DFT results

1. an O vacancy near the interface of amorphous Al2O3 on amorphous InGaZnO4, 6.6 Å into the amorphous InGaZnO4 from interface 2, at a site bonded to 2 Ga + 1 In + 1 Zn: DFT-r2SCAN (remark: one site in one model; a metastable level in HSE06; the glass itself may hold the carrier; includes a wider rearrangement of the stack; not converged with the cell's size; the same calculation in HSE06 missed its lab check) ε(+1/0) − E_VBM, a-InGaZnO4 1.40 eV
2. oxygen interstitial near the heterointerface of an amorphous SiO2 film on amorphous InGaZnO4, 3.2 Å into the amorphous InGaZnO4 from interface 2, bonded to 2 In + 1 O at charge +1, bonded to 3 In + 1 Zn at charge -2: TASK (remark: one site in one model; a metastable level in HSE06; the glass itself may hold the carrier; the same calculation in HSE06 missed its lab check) ε(-1/-2) − E_VBM, a-InGaZnO4 0.64 eV